Simulation summary

crystal; symmetry; case; functional; energy of substitution [eV]
FeIn2Se4; I-42m; Li substituting for Fe, 1 in 5; DFT-PBEsol; -2.06